First-principles data

Crystal  Symmetry  Theory  Contrast of the mask's dense lines [%]  Mask's difference in best focus between two pitches [nm]
Al8LuMn4  I4/mmm  Meep, on r2SCAN  91.6  10.9
BiLa3O  Pm-3m  Meep, on r2SCAN+rVV10  93.2  13.4
HfN2Sc  R-3m  Meep, on r2SCAN  99.9  11.7
BaBiO3  Pm-3m  Meep, on r2SCAN  99.9  15.4
Mo4W3  I4/mmm  Meep, on r2SCAN  90.2  12.7
InPr2Pt2  P4/mbm  Meep, on r2SCAN  93.4  9.5
Hg2In4Rb  I4/mmm  Meep, on r2SCAN+rVV10  96.6  22.1
L12 scandium trialuminide  Pm-3m  Meep, on r2SCAN  91.6  15.1